Ga₂Rh₂Ba (I4/mmm), spin-orbit: if heavy by r2SCAN -> r2SCAN square-wire resistivity ρ (w = 8 nm, T = 300 K, any SOC correction included) 33.3 μΩ-cm
Ga₃RhCa₃ (C2/m) by r2SCAN -> bulk modulus 51 GPa
V₃PrBa₂O₁₁ (P2₁/c) by r2SCAN+U -> density 4.66 g cm⁻³, E_hull (compound itself excluded from the hull) 7 meV atom⁻¹
Sc₂MgS₃ (P3̄m1) by anisotropic Eliashberg theory in r2SCAN -> r2SCAN superconducting critical temperature from the anisotropic Eliashberg equations with any spin–orbit coupling (SOC) correction applied 3.6 K
Na2Ni3O5 (P-1) by r2SCAN+DMFT at 600 K with no U on the anions, paramagnetic, from the conductivity under 0.5 eV (remark: as a metal, which may be false) -> ħω_p (DMFT, σ(ω) integrated from 0 to 0.5 eV) 0.97 eV
V₃Ti (P4/nmm) by G₀W₀@r2SCAN -> inelastic lifetime τ of 2 eV electrons in the G0W0 approximation 4.9 fs, inelastic mean free path (IMFP) of 2 eV electrons from G₀W₀ 0.8 nm, inelastic mean free path (IMFP) of 5 eV electrons from G₀W₀ 0.6 nm, inelastic lifetime τ of 2 eV holes in the G0W0 approximation 3.1 fs, hole IMFP at 2 eV (G0W0) 0.6 nm
V4O5(PO4)2 (P1) by r2SCAN+U -> thermal-conductivity-weighted median phonon mean free path Λ50 at room temperature (Boltzmann transport, r2SCAN with Hubbard U) 31.3 nm, r2SCAN+U BTE 4ph share of heat-carrying phonon scattering at room temperature 5.5 %
yttrium orthoscandate (YScO₃) (Pnma) by r2SCAN (remark: without LO-TO splitting) -> top zone-centre optical mode 666 1/cm
wurtzite-derived Zn₂PN₃ by r2SCAN, of the electrons alone, at long wavelengths -> optical birefringence 0.014, optical refractive index 2.241
Co₅Fe₁₂Y₂(011̄1) (R3̄m) by r2SCAN -> specific surface energy 2.18 J/m2
Al2MoO6 (P42/mnm) by r2SCAN -> calculated Eg (direct) 1.22 eV
In2GaAs3 (I-4m2) by r2SCAN+rVV10 -> κph,a (300 K, r2SCAN BTE) 18.57 W/(m·K), κph(300 K) parallel to b from the Peierls–Boltzmann equation at the r²SCAN level 18.57 W/(m·K), lattice contribution to the c-axis thermal conductivity at room temperature from Boltzmann transport theory at the r2SCAN level 13.85 W/(m·K), thermal-conductivity-weighted median phonon mean free path at room temperature from r2SCAN BTE calculations 264.8 nm, κL (avg., isotopically pure, 300 K, r2SCAN-BTE) 17.05 W/(m·K), four-phonon (4ph) share of scattering among the phonons responsible for heat transport at room temperature from the Peierls–Boltzmann equation in r2SCAN 16.5 %
Zr5Si3B (P63/mcm) by r2SCAN -> G 100 GPa, E-modulus 242 GPa
orpiment (diarsenic trisulfide) (P2₁/c) by r2SCAN+rVV10 -> interlayer sliding barrier 5.50 meV/Å², sliding barrier ΔE_slide (larger value if there are two inequivalent gaps) 5.50 meV/Å²
ZnAg₂O₄ (I4₁/amd), carriers: electrons, per-atom: 0.05 by PBEsol -> SC transition temperature (electron-doped, 0.05 e⁻/atom) 0.2 K, superconducting transition temperature from anisotropic theory with 0.05 added electrons per atom 0.6 K, EPC constant λ for n-type doping of 0.05 electrons/atom 0.32, Allen-Dynes logarithmic average frequency ωln for n-type doping of 0.05 carriers per atom 20.8 meV
Y4Ga2O (P21/m) by PBEsol -> density 5.15 g cm⁻³, E_hull (compound itself excluded from the hull) 66 meV atom⁻¹, DOS at EF 0.47 per eV per atom